Computed values

formula	case	functional	kinetic energy of the O along the normal (at 41.61 fs) [eV]	kinetic energy of the O along the normal (at 51.84 fs) [eV]	kinetic energy of the O along the normal (at 63.24 fs) [eV]	kinetic energy of the O along the normal (at 75.54 fs) [eV]
bare ($\bar{1}$11)-oriented monoclinic HfO$_2$ surface	recoil ejection of O from the surface, O atom 1.94 Å below the topmost atom, with 4 O-Hf bonds to the surface, 13.7 eV recoil along the outward surface normal, 1.31 nm² cell, 0 K, single trajectory	r2SCAN molecular dynamics	2.35	1.74	1.38	1.18